β-ZrF4(100), reaction Zr* + 4 F* + Al(CH3)3(g) → Zr vacancy + ZrF3(CH3)(g) + AlF(CH3)2(g) at a top Zr atom (originally bonded to 6 F), 1.54 nm² cell by ωB97M-V//r2SCAN+rVV10 (remark: r2SCAN+rVV10 missed its lab check on which materials etch) -> overall reaction energy per atom removed 3.71 eV
pristine monoclinic HfO$_{2}$($\bar{1}$11), surface O atom (bonded to 2 Hf, and to C of the adsorbate; level with the adsorbate-free surface's top heavy atom) beside intact adsorbed CO2, 0.76 nm⁻² coverage by HSE06 ΔSCF on r2SCAN+rVV10 geometries (remark: its lab check passed, but had no case like this) -> core-level O 1s binding energy (from the vacuum level of the adsorbate-free surface, calibrated to one measured line) 537.16 eV, core-level O 1s binding-energy shift (relative to the substrate's own line) 1.67 eV
freestanding (011)-oriented Hf$_{0.5}$Zr$_{0.5}$O$_{2}$ thin film 6 cation layers thick, cut from the ferroelectric orthorhombic Pca2_1 phase, polar c axis, alternating Hf/Zr planes, (1×2) surface cell, 1 O²⁻ added to the positive face and as many removed from the negative face per 75 Å² by r2SCAN+rVV10 (remark: the same calculation in HSE06 missed its lab check; the k-mesh can miss a band edge) -> ionisation energy (from the bulk band edge, polarization's positive face) 6.42 eV, ionisation energy (from the bulk band edge, polarization's negative face) 6.13 eV
amorphous indium gallium zinc oxide with an atomic ratio of In:Ga:Zn = 2:3:1, Ga atom (neighbours O at 1.81, 1.81 and 1.83 Å; nearest metal Ga at 3.12 Å; 1.88 Å from the defect) at an O vacancy holding one H (charge 0; as H on metal; the missing O was bonded to 1 In and 2 Ga; nearest metals Ga at 1.8 Å, Ga at 1.9 Å, In at 2.2 Å, Ga at 3.5 Å and Ga at 3.8 Å) by r2SCAN meta-GGA (remark: a learned potential made the glass; this form is never the stable one in HSE06) -> net s spin on the atom (in its PAW sphere) 0.020 electrons, net p spin on the atom (in its PAW sphere) 0.044 electrons, net d spin on the atom (in its PAW sphere) 0.012 electrons
transition structure of the gas-phase Al(CH$_{3}$)$_{3}$ + SiH$_{3}$NHSiH$_{3}$ → Al(N(SiH$_{3}$)$_{2}$)(CH$_{3}$)$_{2}$ + CH$_{4}$ reaction, singlet path; second reactant: a molecular model of an imide bridge; surface modeled: silicon nitride by ωB97X-D3(BJ) -> magnitude of the imaginary frequency 1452 cm-1, Al-H distance (additional bond between the two reactants) 1.78 Å, Al-H Mayer bond order (additional bond between the two reactants) 0.18, total Hirshfeld charge on the first reactant's atoms 0.02 e
Co at the Mo/SiO$_{2}$ coincidence phase boundary, (110) plane of Mo against the O-terminated (0001) plane of α-quartz SiO$_{2}$, interfacial solute density of one atom per 1.19 nm², 17:6 surface cells in coincidence at 4.7°, SiO$_{2}$ side strained by -0.9% and -4.3% by r2SCAN meta-GGA (remark: not checked against measurements; an idealized interface, with no sites tried inside the SiO2; the partner has distorted) -> segregation energy from a substitutional site in bulk Mo (negative if bound) (most stable site) -0.88 eV
amorphous Al2SiO5, one He atom by PBE0-D3(BJ) on r2SCAN+rVV10 geometries (remark: not checked against measurements; a learned potential made the glass) -> barrier to permeation (highest point of the easiest path through the glass, relative to the free gas, median over 5 cells) 0.92 eV
polar orthorhombic (Pca21) ZrO$_{2}$, (001)-oriented film, ε = -2% (biaxial), monodomain, x1 along the long cell axis, x3 along P referenced to fluorite by DFT-LDA (remark: not checked against measurements) -> elastic constant C11 463 GPa, elastic constant C22 399 GPa, elastic constant C33 409 GPa, elastic constant C23 153 GPa, elastic constant C13 153 GPa, elastic constant C12 214 GPa
β-Si$_{3}$N$_{4}$ (0001) surface with NH$_{2}$ and NH densities of 6.0 and 6.0 nm⁻², respectively, reaction N-HfCl3* + N2H4 → N-HfCl2(NHNH2)* + HCl (co-reactant's ligand exchange; following N-H* + HfCl4 → N-HfCl3* + HCl; the grafted Hf is bonded to one N and three NH2 of the surface), slab model with a 1.50 nm² lateral cell by RPBE//r2SCAN+rVV10 (remark: r2SCAN+rVV10 missed its lab check on barriers; a higher saddle may lie on the way) -> activation barrier (from an intermediate) 1.14 eV, transition-state energy (relative to the separated reactants) 1.36 eV, reverse barrier (from an intermediate) 1.12 eV, overall barrier (largest rise from any state to a later one, desorption included) 1.47 eV
Si, Cr interstitial (Cr$_{\mathrm{i}}$), charge +1, spin 5/2, about Td symmetry, nucleus: Si with 4 Si at 2.35 to 2.36 Å, 4.53 Å from the atom with the most spin, mean of 12 alike by r2SCAN on HSE06 geometries (remark: the isotropic part lacks core polarization) -> isotropic ²⁹Si hyperfine coupling a -2.73 MHz, axial ²⁹Si hyperfine coupling b (A∥ = a + 2b) -0.18 MHz
InP, Se dopant on a P site (SeP), q = +1 by HSE06 hybrid DFT -> on-site force constant of Se (in any direction) 7.0 eV/Å²
an N vacancy near the interface of Si3N4 on the polar faces of GaN, 1.8 Å into the amorphous Si3N4 from interface 2, the N face, (000-1), of GaN against Si3N4, total charge +2, reaction: H in the N vacancy → the vacancy + H on a nearby anion by HISS (remark: one path at one site in one model; not checked against measurements) -> forward barrier 3.28 eV, reverse barrier 1.41 eV, reaction energy (final less initial state) 1.87 eV
the aqueous equilibrium [Ga(C3H2O4)(H2O)4]⁺ ⇌ [Ga(C3H2O4)(OH)(H2O)3] + H⁺, ligand, in any protonation state: malonate by r2SCAN-D4/SMD//B3LYP-D4 with no outer waters and a literature proton hydration energy (remark: the same calculation in ωB97M-V/SMD missed its lab check; the method's mean absolute error on like measurements is 4.0 log units) -> pKa at 25 °C 0.6
orthorhombic Ni$_{3}$Sn$_{2}$, r²SCAN meta-GGA geometry, axes labelled c, a, b from longest to shortest by PBEsol + Boltzmann transport with a constant mean free path (remark: the same calculation in r2SCAN missed its lab check) -> apparent carrier density from the size of the mean Hall coefficient at 295 K 4.72 ×10²² cm⁻³, Hall mobility at 295 K per nm of mean free path 0.929 cm²/(V s)
Al (Fm-3m), Nb migration by the vacancy mechanism, path: the lowest for long-range travel, on Al's site, paired with a vacancy of Al by RPBE -> migration barrier 1.91 eV
In substituting for W in free-standing monolayer 2H-WSe$_{2}$ by HSE06 hybrid DFT (remark: the spin is unsure; such sites, shapes and spins missed their lab check) -> net spin moment (charge +1) 2 μB, net spin moment (charge 0) 3 μB, net spin moment (charge -1) 2 μB
SiH$_{2}$I_ad → SiH$_{2}$_ad + I_ad on δ-Ni$_{2}$Si (100) (Ni-terminated, axes b < a < c) by r2SCAN+rVV10//rev-vdW-DF2 (remark: the same calculation in rev-vdW-DF2 missed its lab check; a pose with a barely broken bond is lower) -> activation barrier from the adsorbed reactant 0.53 eV
the reaction SiH2CH3* → CH3* + SiH2* on Co/Si-terminated CoSi2(110) by RPBE//rev-vdW-DF2 -> activation barrier from the adsorbed reactant 1.34 eV
ZrO$_{2}$:Sm (Pca2₁, 6.25% cation-site substitution, 1.56% of O sites vacant for charge balance), fully relaxed at zero stress, one Zr$_{30}$Sm$_{2}$O$_{63}$ special quasirandom structure, uniform switching path that exchanges the polar and spacer layers by DFT (PBEsol) (remark: the same calculation in r2SCAN+rVV10 missed its lab check; real films switch at far lower fields) -> intrinsic coercive field from the path's steepest slope (forward) 7.7 MV/cm, intrinsic coercive field from the path's steepest slope (backward) 4.5 MV/cm
GaAs (F-43m), Te on As's site at the As core of the 30° Shockley partial, Burgers vector 1/6⟨112⟩, line along ⟨110⟩, glide plane (111), core structure: glide set, with its core atoms paired along the line, one defect per 16.0 Å of line by HSE06 on r2SCAN geometries (remark: not checked against measurements; includes the potential of a charged line, which depends on the cell) -> transition level above the bulk valence band (+1/-1, at the core) 0.50 eV
the aqueous conversion of [CuF2(OH)(H2O)]⁻ (square planar, doublet) to [CuF2(OH)]⁻ (T-shaped, doublet), balanced by liquid water by ωB97M-V/SMD//B3LYP-D4 with no outer waters (remark: not checked against measurements) -> standard Gibbs energy change at 25 °C 15.1 kJ/mol
surface reaction C$_{2}$H$_{2}$_ads → CHC_ads + H_ads on CoSi(100), Co/Si termination by RPBE//rev-vdW-DF2 -> activation barrier from the adsorbed reactant 0.97 eV, energy of the transition state relative to the gas-phase reactant -0.37 eV
boron–zinc neutral-atom pair in isolation, minimum-energy electronic state among those found by scalar-relativistic r2SCAN -> highest occupied orbital energy (0.8 Å apart) -6.16 eV, highest occupied orbital energy (0.9 Å apart) -6.10 eV, highest occupied orbital energy (1 Å apart) -5.97 eV, highest occupied orbital energy (1.1 Å apart) -5.80 eV, highest occupied orbital energy (1.2 Å apart) -5.61 eV, highest occupied orbital energy (1.3 Å apart) -5.42 eV
amorphous InGaZnO4, reaction Zn-O + HF → Zn-F + H-O of one molecule with one Zn-O bond, lowest found in a search over such bonds by r2SCAN on r2SCAN+rVV10 geometries (remark: the same calculation in r2SCAN+rVV10 missed its lab check on reaction energies; a learned potential made the glass; the search is unsure in glasses with a metal; includes a lasting rearrangement of the glass) -> reaction energy (from the free gas and the empty glass, negative if favourable) -1.18 eV
aqueous [MnF4(H2O)2]⁻, octahedral, quintet by ωB97M-V/SMD//B3LYP-D4 with 12 explicit outer waters -> total intrinsic atomic orbital charge on the outer waters -0.11 e
zinc-blende BP, Ru dopant on a B site (RuB) by r2SCAN meta-GGA (remark: the spin is unsure) -> unpaired electrons (charge +1) 0.0, unpaired electrons (charge 0) 1, unpaired electrons (charge -1) 0.0, local moment on the Ru atom (charge 0, in its PAW sphere) 0.36 μB
atomic Sc adsorbed on Al/Sc-terminated Al3Sc(111) precovered with 12.1 N per nm², slab area 1.16 × 10⁻¹⁴ cm² per cell by RPBE//rev-vdW-DF2 (remark: the same calculation in rev-vdW-DF2 missed its lab check on clean surfaces; the surface itself rearranges; the layer rearranges into a higher form than its reference, and a lower one may exist; the layer has a lower arrangement that the search missed; may include a further rebuilding of the surface) -> formation energy (against Sc(s)) -2.17 eV, change in adsorption energy from the clean surface (positive if weaker) -2.58 eV
otherwise H-covered Si(001)-2×1, with one Ge atom just under the site, reaction Cl* + H* → HCl(g) (recombinative desorption) at neighbouring atoms of two dimers in one row (Si-Cl and Si-H), 2.36 nm² cell by RPBE//r2SCAN+rVV10 (remark: not checked against measurements) -> reaction energy (to the separated products) 2.76 eV, reaction energy (to the adsorbed products, before desorption) 2.85 eV, desorption energy of the gaseous product -0.09 eV
molecule of O$_{2}$ occupying an interstice in an amorphous oxide of In and Ga in the atomic ratio 1:2, charge -1, as a superoxide ion, with O bonded to Ga at 2.18 Å, Ga at 2.27 Å, and O bonded to Ga at 2.09 Å by r2SCAN meta-GGA (remark: a learned potential made the glass) -> O-O bond length 1.317 Å, highest harmonic wavenumber of the defect's atoms, with the host held 1172 cm-1, mean Bader charge of that O -0.41 e
Ce-doped antipolar orthorhombic Pbca HfO$_{2}$ with 6.25% of the cation sites occupied by Ce, epitaxially strained to the (111) plane of the polar phase at +1% biaxial strain, in its own lowest-energy orientation, single Hf$_{30}$Ce$_{2}$O$_{64}$ SQS by HSE06 on r2SCAN+rVV10 geometries (remark: not checked against measurements) -> computed band gap (counting any defect levels) 4.03 eV
bare Mo(110), C atom (bonded to 3 H and In; one of 2 alike) of intact adsorbed InMe3, coverage 0.89 per nm² by r2SCAN on r2SCAN+rVV10 geometries (remark: partly dissociated, with a bond stretched by over 18%; at best metastable, as a reacted form is lower) -> Bader charge of C (ground state) -0.36 e, Bader charge of C (with the core hole, counting its charge) -1.19 e, adsorbate's gain of Bader electrons with the core hole (which overstates the charge transfer) 0.57
SiH4 adsorbed on Co(0001), with a full layer of H in fcc hollows, coverage 1.19 per nm², intact by r2SCAN+rVV10 -> shortest nonbonded distance from adsorbate Si to surface H 3.03 Å, largest change in Si-H bond length on adsorption 0.002 Å